{"compound": "ordered Sc0.75In0.25N", "space_group": "Pmmn", "system": "Sn_Sc (site 2 of 3), 1 in 12", "method": "SG4", "ΔE_sub [eV]": 4.48}
{"compound": "TaNbMo4P6", "space_group": "P-6m2", "system": "As_P (next to 3 Mo and 3 Ta), 1 in 18", "method": "r²SCAN", "ΔE_sub [eV]": 0.88}
{"compound": "HfTiP", "space_group": "P31m", "system": "Zr_Hf, 1 in 9", "method": "HSE06", "ΔE_sub [eV]": -0.31}
{"compound": "Sr2SbBr", "space_group": "R-3m", "system": "Te_Sb, 1 in 7", "method": "PET-OMat-S (machine-learned potential)", "ΔE_sub [eV]": -0.89}
{"compound": "Fr2AgBiCl6", "space_group": "Fm-3m", "system": "Zn_Bi, 1 in 4", "method": "PBEsol", "remark": "doubtful: a reported test of magnetic order or of stability may not show what is said of it", "ΔE_sub [eV]": 0.67}
{"compound": "Zr3Nb3C2N4", "space_group": "P4mm", "system": "Pb substituting for Nb (site 1 of 3), 1 in 12", "method": "PET-OMAD-S (machine-learned potential)", "ΔE_sub [eV]": 5.37}
{"compound": "V2Mo2Al3", "space_group": "R-3m", "system": "Ta_Mo, 1 in 8", "method": "PET-OMat-S (machine-learned potential)", "ΔE_sub [eV]": 0.44}
{"compound": "ZrTiFe2Ir2Al2", "space_group": "P-4m2", "system": "Ru substituting for Fe, 1 in 8", "method": "r2SCAN+rVV10", "ΔE_sub [eV]": -1.17}
{"compound": "NaVO2F2", "space_group": "P21", "system": "Ti_V, 1 in 4", "method": "r²SCAN", "ΔE_sub [eV]": 0.27}
{"compound": "TiFeP", "space_group": "P-62m", "system": "Se substituting for P (next to 3 Fe and 6 Ti), 1 in 9", "method": "r2SCAN+SOC", "ΔE_sub [eV]": 1.58}
{"compound": "La3Te4", "space_group": "I-43d", "system": "S substituting for Te, 1 in 16", "method": "r²SCAN", "ΔE_sub [eV]": -0.65}
{"compound": "Pt2Al3", "space_group": "P-3m1", "system": "In substituting for Al (6-fold site), 1 in 27", "method": "PBEsol", "ΔE_sub [eV]": 1.31}
{"compound": "Hg2GeSiAs4", "space_group": "I-4", "system": "Ga_Hg (site 1 of 2), 1 in 8", "method": "PET-OMAD-S+D3(BJ) (machine-learned potential)", "ΔE_sub [eV]": -0.42}
{"compound": "Ga3AlPAs3", "space_group": "Pmm2", "system": "Zn_Al, 1 in 4", "method": "HSE06", "remark": "doubtful: it includes the strain energy of another functional's geometry", "ΔE_sub [eV]": 1.52}
{"compound": "Ca2ZnGa3Al4", "space_group": "P-4m2", "system": "Cu_Ga (4-fold site), 1 in 12", "method": "LDA", "remark": "doubtful: it includes the strain energy of another functional's geometry", "ΔE_sub [eV]": -0.13}
{"compound": "ordered GeS0.25Se0.75", "space_group": "P21", "system": "Cl_S, 1 in 4", "method": "r²SCAN", "remark": "doubtful: it includes the strain energy of another functional's geometry", "ΔE_sub [eV]": 0.58}
{"compound": "Sr2AuAg3Al4", "space_group": "C222", "system": "Si substituting for Al (site 2 of 3), 1 in 12", "method": "optB88-vdW", "remark": "doubtful: it includes the strain energy of another functional's geometry", "ΔE_sub [eV]": 0.52}
{"compound": "Ba2Zn4Ga3Ge", "space_group": "C222", "system": "Al_Ga (5-fold site), 1 in 9", "method": "r²SCAN", "ΔE_sub [eV]": 0.40}
{"compound": "Ag4Zn", "space_group": "C2/m", "system": "In_Zn, 1 in 7", "method": "r2SCAN+SOC", "remark": "doubtful: it includes the strain energy of another functional's geometry", "ΔE_sub [eV]": -0.01}
{"compound": "La2Pd3InSi4", "space_group": "P-4m2", "system": "Cu_Pd (5-fold site), 1 in 12", "method": "r2SCAN+SOC", "remark": "doubtful: it includes the strain energy of another functional's geometry", "ΔE_sub [eV]": 1.08}
{"compound": "Ta2AgCuAl2", "space_group": "Pm", "system": "W_Ta (next to 2 Ag, 7 Al, 3 Cu and 4 Ta), 1 in 12", "method": "r2SCAN+D3(BJ)-ATM", "ΔE_sub [eV]": 0.64}
{"compound": "monoclinic scandium(III) oxide", "system": "Na replacing Sc (site 3 of 3), 1 in 12", "method": "vdW-DF-cx", "remark": "doubtful: it includes the strain energy of another functional's geometry", "ΔE_sub [eV]": 9.16}
{"compound": "AuZn4Ga", "space_group": "P4/mmm", "system": "Si_Ga, 1 in 4", "method": "SevenNet-0 (machine-learned potential)", "ΔE_sub [eV]": 0.56}
{"compound": "Sc2Se", "space_group": "P-3m1", "system": "I substituting for Se, 1 in 9", "method": "MACE-MPA-0 (machine-learned potential)", "ΔE_sub [eV]": 2.21}